Relaxed structures from a DFT study of interstitial N near the interface of HfO2/SiO2 on Si(001) (model 2)

They can include metastable forms and reference structures, such as a clean host or a free molecule. Learned potentials proposed many of the starting structures, and made any amorphous part.

A periodic cell (H8Hf66NO260Si244, charge -1), relaxed in HSE06:
579
Lattice="10.8885 10.8885 0 -10.8885 10.8885 0 -0.2638 -0.329 39.0348" pbc="T T T"
O -2.938 7.972 0.218
O 7.949 7.964 0.227
O 2.733 8.08 0.298
O 2.729 18.956 0.284
O -8.219 13.455 0.374
O 2.67 13.46 0.37
Si 1.646 6.903 0.618
Si -1.871 9.166 0.564
Si 9.015 9.159 0.569
Si -3.533 12.5 0.641
Si 7.357 12.498 0.646
Si 1.645 17.777 0.605
Si -1.919 3.427 0.734
Si -4.057 6.872 0.68
Si 6.827 6.868 0.689
Si -7.052 9.185 0.75
Si -9.316 12.307 0.738
Si 1.575 12.312 0.736
Si -1.921 14.317 0.737
Si 3.846 9.191 0.76
Si -7.138 14.593 0.799
Si 3.753 14.593 0.808
Si -0.117 18.902 1.75
Si -0.119 8.022 1.755
Si -2.866 5.23 1.914
Si -5.423 13.398 1.861
Si 5.468 13.396 1.865
Si -2.868 16.116 1.921
Si -0.118 2.526 1.968
Si -8.224 10.723 2.048
Si -2.799 10.749 2.047
Si 2.666 10.728 2.049
Si -0.119 13.414 1.967
Si 2.62 5.307 2.07
Si -5.527 8.025 2.086
Si 5.364 8.026 2.097
Si 8.092 10.748 2.052
Si 2.617 16.194 2.071
Si -1.43 6.627 3.203
Si -1.429 17.514 3.204
Si 1.207 3.938 3.343
Si 1.212 9.34 3.268
Si -6.795 12.081 3.312
Si 4.093 12.084 3.316
Si -4.199 14.795 3.327
Si 1.206 14.826 3.344
Si 6.692 14.799 3.325
Si 1.212 20.222 3.266
Si 4.017 6.621 3.41
Si -4.194 9.425 3.4
Si 6.697 9.426 3.406
Si -1.372 12.028 3.391
Si 9.518 12.029 3.392
Si 4.018 17.511 3.407
Si -2.778 7.993 4.629
Si -8.224 13.455 4.632
Si 2.664 13.457 4.635
Si -2.775 18.88 4.632
Si -0.129 5.306 4.68
Si 2.597 8.006 4.664
Si -0.05 10.672 4.733
Si -2.795 13.434 4.662
Si 8.095 13.435 4.662
Si -5.527 16.132 4.731
Si 5.362 16.133 4.729
Si -0.129 16.193 4.682
Si 2.598 18.893 4.663
Si -0.05 21.558 4.731
Si -5.543 10.746 4.764
Si 5.345 10.747 4.767
Si -1.462 3.921 6.036
Si -4.144 6.636 6.017
Si 1.26 6.642 6.033
Si -6.931 9.355 6.05
Si -9.562 12.073 6.015
Si 1.326 12.075 6.018
Si -1.463 14.808 6.037
Si -4.143 17.523 6.018
Si 1.261 17.529 6.033
Si -1.444 9.329 6.055
Si 3.958 9.355 6.051
Si -4.149 12.103 6.063
Si 6.739 12.105 6.063
Si -6.903 14.792 6.067
Si 3.986 14.794 6.067
Si -1.442 20.218 6.056
Si -0.061 2.548 7.358
Si -2.811 5.281 7.401
Si 2.622 5.287 7.399
Si -5.537 7.983 7.372
Si -0.082 7.982 7.417
Si 5.352 7.982 7.372
Si -8.255 10.722 7.421
Si -2.806 10.714 7.4
Si 2.633 10.722 7.423
Si 8.082 10.715 7.399
Si -0.061 13.437 7.36
Si -5.511 13.453 7.421
Si 5.378 13.454 7.422
Si -2.811 16.169 7.402
Si 2.623 16.176 7.4
Si -0.08 18.869 7.417
Si 1.272 3.913 8.743
Si -4.175 9.336 8.737
Si 6.714 9.336 8.737
Si -6.87 12.074 8.749
Si -1.43 12.088 8.732
Si 4.019 12.075 8.749
Si 9.459 12.088 8.731
Si 1.272 14.802 8.744
Si -1.45 6.626 8.762
Si 3.992 6.641 8.764
Si 1.268 9.353 8.773
Si -4.157 14.826 8.784
Si 6.732 14.827 8.784
Si -1.449 17.514 8.762
Si 3.993 17.53 8.765
Si 1.269 20.241 8.773
Si -0.103 5.257 10.109
Si -2.814 7.984 10.114
Si 2.64 8.008 10.146
Si -5.523 10.699 10.091
Si -0.13 10.692 10.105
Si 5.365 10.699 10.091
Si -8.225 13.452 10.079
Si -2.747 13.476 10.118
Si 2.663 13.452 10.081
Si 8.142 13.476 10.118
Si -0.103 16.145 10.11
Si -5.534 16.178 10.136
Si 5.355 16.178 10.136
Si -2.814 18.873 10.113
Si 2.64 18.897 10.146
Si -0.129 21.58 10.104
Si -9.622 12.077 11.359
Si -4.124 12.064 11.38
Si 1.267 12.077 11.36
Si 6.765 12.064 11.38
Si -4.159 6.641 11.498
Si 1.231 6.625 11.454
Si -1.491 9.342 11.506
Si -6.866 9.376 11.503
Si 4.022 9.376 11.503
Si -6.873 14.789 11.48
Si 4.016 14.79 11.481
Si -4.159 17.53 11.497
Si 1.232 17.514 11.454
Si -1.49 20.231 11.505
Si -1.413 3.943 11.557
Si -1.413 14.831 11.557
Si 0.025 2.517 12.807
Si 2.605 5.274 12.785
Si -2.855 10.748 12.836
Si 8.033 10.748 12.836
Si -8.301 10.777 12.754
Si 2.588 10.776 12.755
Si -5.439 13.387 12.756
Si 0.025 13.406 12.808
Si 5.45 13.387 12.757
Si 2.605 16.163 12.786
Si -2.835 5.299 12.922
Si -0.145 7.947 12.854
Si -5.468 8.036 12.87
Si 5.42 8.035 12.87
Si -2.836 16.188 12.921
Si -0.146 18.836 12.853
Si -1.396 1.187 14.11
Si 4.002 6.626 14.094
Si 1.264 9.363 14.083
Si -6.914 12.14 14.079
Si -1.396 12.075 14.11
Si 3.974 12.14 14.078
Si 4.002 17.515 14.093
Si 1.264 20.252 14.082
Si 1.383 3.845 14.223
Si -4.153 14.705 14.23
Si 1.382 14.735 14.225
Si 6.736 14.704 14.231
Si -4.224 9.484 14.312
Si 6.665 9.483 14.312
Si -1.538 6.694 14.352
Si -1.539 17.582 14.352
Si -5.926 15.783 15.306
Si 4.963 15.783 15.306
Si -0.336 4.935 15.374
Si -8.085 8.174 15.367
Si 2.804 8.173 15.368
Si -0.235 10.541 15.427
Si -7.492 13.999 15.417
Si 3.397 14 15.416
Si -0.337 15.824 15.375
Si -0.234 21.43 15.426
Si -2.501 2.668 15.543
Si -6.012 10.544 15.534
Si 4.877 10.544 15.533
Si -2.502 13.557 15.54
Si -2.604 8.467 15.688
Si 8.284 8.467 15.688
O -1.455 3.868 15.894
O -7.016 9.299 15.886
O 3.872 9.3 15.886
O -1.456 14.756 15.893
O -1.352 9.471 15.992
O -1.351 20.359 15.992
O 2.076 7.484 16.644
H -10.472 11.176 16.605
H 0.416 11.176 16.605
O 2.074 18.374 16.643
H 5.271 5.246 16.721
O 0.462 5.348 16.707
H 5.27 16.134 16.721
O 0.456 16.241 16.71
O -2.833 12.795 16.938
O 8.061 12.796 16.942
O -5.836 11.292 16.978
O 5.055 11.293 16.976
O -7.095 13.593 16.984
O 3.795 13.594 16.983
O -3.323 8.333 17.168
O 7.567 8.333 17.169
Si 1.192 6.483 17.535
Si 1.19 17.375 17.535
Si -6.24 12.57 17.905
Si 4.651 12.572 17.904
O 0.017 7.341 18.221
O 0.019 18.236 18.224
Si -3.274 12.354 18.439
Si 7.615 12.354 18.441
O 2.148 5.643 18.54
O -3.312 10.717 18.49
O 7.575 10.718 18.491
O 2.148 16.534 18.537
Si -3.307 9.106 18.604
Si 7.581 9.107 18.605
O -4.801 12.955 18.585
O 6.089 12.957 18.584
O -6.985 7.44 19.08
O 3.901 7.439 19.08
O -7.292 12.38 19.148
O 3.598 12.38 19.146
O -1.989 8.614 19.407
O -6.734 9.968 19.403
O 4.155 9.967 19.396
O -1.99 19.505 19.411
O -4.565 8.548 19.49
O 6.323 8.546 19.489
O -2.238 12.925 19.545
O -2.24 2.034 19.552
Si -0.548 7.898 19.617
Si -0.548 18.791 19.62
Si 3.078 6.198 19.724
Si 3.078 17.089 19.722
Si -6.135 8.555 19.882
Si 4.752 8.554 19.879
Si -7.26 11.221 20.247
Si 3.63 11.219 20.242
O 4.185 5.182 20.27
O 0.573 8.777 20.302
O 4.181 16.07 20.271
O 0.571 19.672 20.306
O -0.423 3.811 20.577
O -0.94 6.6 20.572
O -0.423 14.706 20.568
O -0.939 17.492 20.573
Si -1.242 2.409 20.818
O -4.106 5.801 20.794
Si -1.239 13.303 20.81
O -4.102 16.69 20.798
O 2.022 6.58 20.918
O 2.218 10.783 20.948
O 2.021 17.472 20.914
O -0.16 1.162 21.003
O -8.673 10.785 20.954
O -0.157 12.055 20.996
Si -5.47 16.012 21.315
Si 5.415 16.012 21.314
O -6.634 8.383 21.43
O 4.252 8.386 21.427
O -6.311 11.565 21.491
O 4.583 11.561 21.484
Hf -2.627 6.706 21.728
Hf 1.947 8.519 21.744
O -3.911 10.467 21.718
O 6.985 10.463 21.72
O -5.33 14.465 21.702
O 5.558 14.463 21.697
Hf -2.624 17.597 21.732
Hf 1.945 19.409 21.747
Hf 0.246 5.246 21.844
Hf 0.25 16.138 21.838
Si -9.879 11.448 21.933
Si 1.01 11.447 21.925
O -2.114 2.461 22.188
O -1.784 8.644 22.23
O -2.113 13.353 22.179
O -1.777 19.531 22.242
Si -5.194 11.109 22.522
Si 5.697 11.102 22.517
O -4.056 7.968 22.664
O 6.835 7.967 22.666
Si -3.178 9.369 22.672
Si 7.717 9.367 22.678
O -10.214 10.034 22.707
O 0.671 10.032 22.695
O -1.673 5.451 22.829
O -5.806 5.774 22.816
O 5.082 5.776 22.816
O -1.668 16.34 22.832
O -9.23 12.485 22.935
O 1.662 12.482 22.927
O 0.574 7.381 22.988
O 0.579 18.273 22.987
O 0.004 3.712 23.073
O 2.028 5.04 23.141
O 0.007 14.599 23.058
O 2.028 15.931 23.137
O -7.955 8.202 23.537
O 2.93 8.201 23.535
O -4.803 12.379 23.457
O 6.09 12.374 23.451
Hf -5.479 14.405 23.643
Hf 5.414 14.394 23.636
Hf -5.957 7.721 23.651
Hf 4.931 7.724 23.65
O -5.478 9.988 23.69
O 5.406 9.985 23.686
Hf -1.76 3.334 23.942
Hf -1.759 14.228 23.93
O -2.72 10.092 24.041
O 8.163 10.091 24.05
Hf 1.627 3.205 24.141
Hf -0.526 8.887 24.058
Hf 1.627 14.095 24.128
Hf -0.512 19.782 24.078
O -3.682 3.984 24.277
O -7.208 13.68 24.318
O 3.68 13.682 24.314
O -3.678 14.877 24.275
Hf 1.957 6.581 24.486
Hf 1.956 17.473 24.487
O -1.938 7.752 24.998
O -1.938 18.646 25.005
O -0.119 2.426 25.23
O 3.821 6.554 25.182
Hf -4.181 11.267 25.225
Hf 6.71 11.267 25.225
O -0.118 13.315 25.21
O 3.822 17.444 25.185
O -4.736 7.502 25.31
O 6.152 7.502 25.306
O -2.609 12.752 25.263
O 8.277 12.754 25.28
O 0.649 5.242 25.363
O 0.086 10.271 25.433
O 0.651 16.124 25.358
O 0.094 21.165 25.464
O 0.654 7.845 25.622
O 0.651 18.728 25.613
O -1.791 4.496 25.911
O -5.666 15.231 25.852
O 5.215 15.234 25.862
O -1.782 15.384 25.915
Hf -0.92 6.351 26.134
O -5.043 12.828 26.13
O 5.833 12.832 26.109
O 2.057 14.239 26.143
Hf -0.91 17.249 26.133
O 2.062 3.358 26.15
Hf -1.076 0.847 26.326
Hf -1.074 11.732 26.288
Hf -3.711 3.59 26.399
O 5.733 10.019 26.444
Hf -6.973 13.561 26.437
Hf 3.917 13.578 26.426
Hf -3.708 14.484 26.397
Hf -3.415 8.549 26.498
Hf 7.477 8.548 26.493
O -5.15 10.017 26.45
O -2.66 10.472 26.523
O 8.224 10.472 26.533
Hf -5.725 6.258 26.771
Hf 5.165 6.251 26.766
Hf 0.239 3.715 27.043
Hf 0.236 14.61 27.026
Hf -9.647 9.518 27.227
Hf 1.217 9.455 27.18
O -7.58 11.769 27.175
O 3.321 11.788 27.195
O -7.789 8.721 27.301
O 3.089 8.733 27.279
O -4.043 5.219 27.526
O -1.94 7.541 27.495
O -4.043 16.107 27.53
O -1.942 18.422 27.502
O -1.162 2.359 27.698
O -1.152 13.23 27.672
O 0.04 0.086 27.917
O -0.168 5.563 27.869
O -4.662 7.748 27.876
O 6.227 7.751 27.866
O 0.059 10.958 27.884
O -0.154 16.458 27.866
Hf -6.378 10.07 28.146
Hf 4.509 10.067 28.14
O 3.807 6.111 28.229
O 3.801 16.995 28.235
O -3.633 13.683 28.299
O 7.218 13.668 28.299
O -7.015 14.268 28.324
O 3.851 14.273 28.332
O 1.121 2.682 28.522
O 0.742 8.05 28.497
O 1.114 13.582 28.518
O 0.745 18.964 28.506
O -4.439 10.054 29.111
O 6.446 10.062 29.096
Hf 2.833 12.617 29.148
Hf 2.719 7.607 29.241
O 2.346 10.216 29.173
O -8.536 10.253 29.155
Hf -8.062 12.614 29.172
Hf 2.72 18.508 29.242
Hf -0.985 7.116 29.311
O -6.234 11.732 29.333
Hf -0.972 18.018 29.306
O 4.631 11.709 29.368
Hf -0.409 12.268 29.442
Hf -0.416 1.423 29.51
Hf -3.735 4.472 29.53
Hf -4.261 12.145 29.539
Hf -3.719 15.369 29.538
O -2.272 11.571 29.554
O 8.595 11.6 29.616
Hf 6.605 12.137 29.565
O -2.029 5.429 29.74
O -6.481 8.568 29.668
O 4.409 8.564 29.655
O -2.003 16.319 29.748
Hf -4.531 8.081 29.941
Hf 6.36 8.076 29.927
Hf 4.098 4.643 30.01
O -5.011 5.964 29.976
O 5.912 5.986 29.985
Hf 4.093 15.552 29.997
O -2.398 8.375 30.101
O -2.387 19.265 30.101
O -5.196 14.035 30.272
O 5.653 14.035 30.265
O 2.688 5.958 30.493
O 1.426 12.126 30.512
O 2.677 16.849 30.492
O -9.457 12.136 30.555
O 2.93 3.16 30.767
O -0.408 10.443 30.801
O 10.477 10.434 30.798
O 2.891 14.056 30.807
O -0.497 2.847 31.023
O -0.2 6.466 31.015
O 1.839 8.206 31.036
O -0.425 13.738 31.031
O -0.174 17.343 31.015
O 1.855 19.114 31.05
Hf -9.273 10.205 31.232
Hf 1.611 10.173 31.171
Hf -2.389 10.299 31.235
Hf 8.51 10.285 31.241
O -3.085 3.825 31.386
O -3.036 14.707 31.388
O -3.774 11.998 31.454
O 7.025 11.982 31.5
Hf -1.205 4.705 31.573
Hf -1.193 15.61 31.577
O -4.144 9.218 31.694
O 6.744 9.197 31.682
O -7.483 10.434 32.02
Hf 1.353 13.594 32.014
Hf 1.421 2.71 32.113
O 3.346 10.406 32.058
O -5.946 15.572 32.132
O 4.907 15.555 32.139
Hf 1.542 6.504 32.231
Hf 1.555 17.427 32.229
Hf -4.724 13.713 32.338
Hf 6.15 13.73 32.325
O 0.753 4.598 32.425
O -5.374 7.308 32.492
O 5.433 7.36 32.542
O 0.811 15.47 32.466
O -9.788 11.451 32.943
O 1.111 11.625 32.922
O 4.735 12.447 32.923
O -5.916 12.289 32.986
Si -6.126 5.971 33.112
Si 4.744 5.969 33.126
Si -4.685 8.653 33.123
Si 6.168 8.696 33.122
O -2.047 10.337 33.216
O 8.826 10.321 33.223
O -1.885 5.343 33.307
O 3.195 6.281 33.31
Si -6.667 10.924 33.317
Si 4.176 10.996 33.296
O -1.864 16.28 33.294
O 3.218 17.195 33.3
O 2.721 3 33.627
O 0.603 7.592 33.596
O 0.597 18.478 33.602
O -5.689 9.705 33.796
O 5.239 9.852 33.76
O -3.451 8.39 34.145
O 7.383 8.409 34.16
O -4.279 14.239 34.179
O 6.571 14.22 34.187
N 1.587 2.571 34.401
Si -9.217 11.712 34.44
Si 1.659 11.808 34.432
O 1.577 13.503 34.398
O -5.307 5.756 34.476
O 5.59 5.762 34.477
Si -2.33 9.52 34.579
Si 8.532 9.512 34.588
O -7.727 11.125 34.56
O 3.139 11.223 34.565
Si -1.658 5.158 34.878
Si -1.646 16.044 34.859
O -0.706 14.706 35.02
O -0.732 3.838 35.116
Si 0.046 7.649 35.089
Si 0.04 18.528 35.096
Si -4.497 4.555 35.196
O -0.951 8.925 35.205
Si -4.488 15.451 35.194
O -0.991 19.772 35.212
O -0.872 6.397 35.526
Si 0.792 14.452 35.538
O -0.835 17.245 35.54
Si 0.787 3.569 35.578
O -3.04 5.027 35.7
O -10.133 11.225 35.681
O 0.753 11.288 35.652
O -3.016 15.907 35.691
O 1.612 4.912 35.819
O -2.988 10.362 35.824
O 7.889 10.362 35.832
O 1.631 15.783 35.782
O 1.327 7.555 36.121
O 1.33 18.431 36.117
O -5.388 15.167 36.506
O 5.478 15.153 36.5
Si 1.92 6.184 36.769
Si 1.922 17.057 36.756
O 0.693 2.644 36.911
O 0.715 13.551 36.878
Si 0.23 1.098 37.012
O 3.537 6.187 36.973
Si 0.224 12.01 37.007
O 3.536 17.063 36.962
O -1.372 1.04 37.121
O -1.373 11.946 37.109
Si -2.546 10.841 37.295
Si 8.341 10.835 37.302
Si 4.682 5.184 37.551
Si 4.683 16.07 37.553
O -3.768 11.543 38.129
O 7.117 11.537 38.136
O 1.136 5.916 38.183
O -1.908 9.626 38.186
O 8.971 9.612 38.188
O 1.14 16.778 38.168
O 0.852 11.347 38.334
H -1.805 3.487 38.387
O -5.135 6.055 38.396
O 5.746 6.054 38.41
O -10.042 11.325 38.351
H -1.805 14.382 38.391
O 3.954 4.098 38.479
O 3.958 14.993 38.491
H -6.689 9.449 38.576
H 4.211 9.453 38.586
